Simulation summary

r²SCAN gives orthorhombic SrGa2O4 (Pnma) a rigidity modulus of 89 GPa and an elastic modulus of 228 GPa.
r2SCAN+rVV10 gives the (116) surface of ZrTl3 (I4/mmm) a surface energy of 0.81 J/m^2.
HSE06 predicts that monoclinic Rb2TiIr2WO12 (Cm) has a computed smallest valence-to-conduction band separation at the same k-point of 1.43 eV.
r²SCAN predicts that tetragonal KBa3POTe (I4mm) has a magnetic moment per atom of 0.00 μB per atom.
r²SCAN predicts that orthorhombic Nb19Ge5 (Pmmm) has a rigidity modulus of 70 GPa and an elastic modulus of 186 GPa.
r²SCAN predicts that orthorhombic MoRuGa2Si2 (F222) has a bulk modulus K of 192 GPa.
r²SCAN gives tetragonal Ge4SiO4TeSe5 (P-4) a static ε_r of 4.4.
Boltzmann equation in r2SCAN+U, with Ag's mass set to 23 predicts that delafossite AgFeO2 (R-3m) (temperature: 300, mass of: Ag, mass: 23.0) has a mean fractional linewidth ⟨Γ/ω⟩ at room temperature from the phonon BTE (r2SCAN+U, one element assigned a different mass) of 1.71 %, a fraction of κ_L due to wave-like tunneling at room temperature from the r2SCAN+U Boltzmann transport equation with one element's atomic mass altered of 0.92 %, a τ_4ph⁻¹/τ_tot⁻¹ of heat-carrying modes (300 K, BTE, r²SCAN+U, modified mass for one element) of 12.0 % and a Λ_50 at room temperature (phonon BTE, r2SCAN+U, mass of one element changed) of 65.0 nm.
HSE06 gives tetragonal LaAlN2 (I-42d) a computed E_g of 3.27 eV.
r²SCAN gives monoclinic KFe2Al3Te2 (P2/c) a ΔH_f of -0.36 eV atom⁻¹.
r2SCAN+rVV10 gives tetragonal HgGa2SiAs4 (I-42m) a volume of 23.1 Å³/atom.
r2SCAN+U gives orthorhombic LuVWO6 (Pna21) a computed E_g of 1.26 eV.
HSE06 predicts that triclinic Ti5WO13 (P-1) has a static ε_r of 98.0.
r²SCAN gives tetragonal GeSi2 (P42/ncm) a volume of 21.5 Å³/atom.
r2SCAN+rVV10 predicts that monoclinic ordered AgInTe1.5Se0.5 (C2) has a volume of 31.9 Å³/atom.
PBEsol predicts that orthorhombic Sc7MoN8 (Cmmm) has a ΔH_f of -1.90 eV atom⁻¹.
r2SCAN+rVV10 predicts that rocksalt SnSe has a density of 6.13 g/cm^3, a cohesive energy of 3.52 eV atom⁻¹ and a DOS at the Fermi level of 0.013 per eV per atom. As measured, SnSe (Pnma) has a density of 6.18 g/cm³ (theoretical (fully dense) density) and a cohesive energy of 619 kJ/mol (heats of formation).
HSEsol predicts that NdWN3 (Pna21) (remark: 4f levels left out) has a computed E_g of 1.71 eV.
r2SCAN+rVV10 predicts that cubic Sr2TiTaO6 (Fm-3m) has an a-axis plasma energy ħω_p of 3.58 eV, a plasma frequency for light polarized along b of 3.58 eV, a c-axis plasma frequency of 3.58 eV and a largest principal value of the plasma frequency tensor of 3.58 eV.
r2SCAN with independent particles and HSE06's gap predicts that TlYSiO4 (Pnma) has an Abbe coefficient of 20.0, a polarization anisotropy of the absorption onset of 0.25 eV, an IPA optical dielectric constant of 4.12, a maximum theoretical power conversion efficiency (PCE) of a solar absorber layer 500 nm thick of 0.0 % and an absorption coefficient at 589 nm of 0.00 per μm.
r²SCAN gives monoclinic Na2NiHfO4 (P2/m) a rigidity modulus of 73 GPa and an elastic modulus of 180 GPa.
Boltzmann equation in the hybrid HSE06, with Mn's mass set to 9 predicts that tetragonal ZnMnS2 (P-4m2) (temperature: 300, mass of: Mn, mass: 9.0) has a mean relative phonon linewidth at room temperature (BTE, HSE06, one element's mass changed) of 0.80 %, a κ_C/(κ_P + κ_C) at room temperature (phonon BTE, HSE06, mass substitution on one element) of 0.37 %, a 4ph share of the total scattering rate of heat-carrying phonons at room temperature (HSE06 phonon BTE, mass substitution on one element) of 13.5 % and a 50% heat accumulation mean free path Λ_50 at room temperature from the Boltzmann transport equation (HSE06, mass substitution on one element) of 118.8 nm.
HSEsol gives orthorhombic YTa2O5N (Pna21) a volume of 11.9 Å³/atom.
r2SCAN+D3 predicts that triclinic Sr2HgTaO6 (-112) (P-1) has a surface energy of 0.98 J/m^2.